Computed values

ωB97M-V//ωB97X-D3(BJ) predicts that gaseous MoO2(acac)⁻ (anion of: (acetylacetonato)dioxomolybdenum) (remark: a ground state's spin is unsure) has a ground-state spin multiplicity of 3.
ωB97M-V//ωB97X-D3(BJ) predicts that gaseous TiCl(NMe2)⁺ (cation of: chloro(dimethylamido)titanium) has a ground-state spin multiplicity of 2.
ωB97M-V//ωB97X-D3(BJ) predicts that gaseous BH(OH)⁻ (anion of: hydrido(hydroxo)boron) has a ground-state spin multiplicity of 1.
ωB97M-V//PBE0-D3(BJ) predicts that gaseous Fe(dmbd)(CO)3 (dmbd: 2,3-dimethylbutadiene) has a ground-state spin multiplicity of 1.
ωB97M-V//ωB97X-D3(BJ) predicts that gaseous TiMe⁻ (anion of: methyltitanium) has a ground-state spin multiplicity of 3.
ωB97M-V//ωB97X-D3(BJ) gives gaseous RhCp(PF3) (name: (cyclopentadienyl)(trifluorophosphine)rhodium) (remark: a ground state's spin is unsure) a ground-state spin multiplicity of 1.
ωB97M-V//ωB97X-D3(BJ) predicts that gaseous FeF(CO)⁻ (anion of: carbonylfluoroiron) (remark: spin-contaminated) has a ground-state spin multiplicity of 3.
ωB97M-V//ωB97X-D3(BJ) predicts that gaseous Co(SiH3)(CO)2 (name: dicarbonyl(silyl)cobalt) (remark: a ground state's spin is unsure) has a ground-state spin multiplicity of 3.
ωB97M-V//PBE0-D3(BJ) gives gaseous Cu(hfac)2(NHMe2) (hfac: hexafluoroacetylacetonato) a ground-state spin multiplicity of 2.
ωB97M-V//ωB97X-D3(BJ) predicts that gaseous PbF3⁺ (cation of: lead trifluoride) has a ground-state spin multiplicity of 1.
ωB97M-V//PBE0-D3(BJ) gives gaseous Ga(hfac) (hfac: hexafluoroacetylacetonato) a ground-state spin multiplicity of 1.
ωB97M-V//PBE0-D3(BJ) gives gaseous TeH (remark: spin-orbit coupling is treated only roughly) a ground-state spin multiplicity of 2.
ωB97M-V//ωB97X-D3(BJ) gives gaseous In(CF3)2⁻ (anion of: bis(trifluoromethyl)indium) a ground-state spin multiplicity of 1.
ωB97M-V//ωB97X-D3(BJ) predicts that gaseous SnH2(OH)⁻ (anion of: dihydrido(hydroxo)tin) has a ground-state spin multiplicity of 1.
ωB97M-V//ωB97X-D3(BJ) gives gaseous Ta(OEt) (name: ethoxotantalum) a ground-state spin multiplicity of 3.
ωB97M-V//ωB97X-D3(BJ) gives gaseous GeHCl (name: chlorogermylene) a ground-state spin multiplicity of 1.